tetragonal C3 Nb2 Ti2 (space group I4/mmm) by PET-OMat-S (machine-learned potential) -> lowest Γ-point phonon frequency excluding acoustic modes (imaginary reported as negative) 206.1 cm-1
orthorhombic As3 Ga5 P1 Sb1 (space group Imm2) by LAK (remark: doubtful: it includes the strain energy of another functional's geometry) -> formation energy per atom -0.4 eV atom⁻¹
SrPt5 (space group P6/mmm) by r²SCAN-L -> theoretical band gap 0.0 eV
rhombohedral Mo4 Ti1 (space group R-3m), at the lattice parameters of CrMo4 by WC -> electronic density of states near the Fermi level (within about 0.2 eV) 0.535 states/eV per atom
WV3Si3Ge (space group Pm) by DFT-r2SCAN -> electron-phonon coupling constant λ 0.489, electronic mean free path at T = 300 K 4.173 nm
trigonal Al3 Ga3 S3 Se2 Te1 (space group P31m) by HSE06+D3(BJ) -> lowest Γ-point phonon frequency excluding acoustic modes (imaginary reported as negative) 66.32 cm-1
orthorhombic Ir1 La2 (space group Pnnm) by DFT-r2SCAN -> resistivity ρ at 300 K 77 uOhm cm
monoclinic As1 In4 N2 P1 (space group Cm) by N12 -> mixing energy relative to In4N3P and In4As3P in the Cm structure 90.42 meV/atom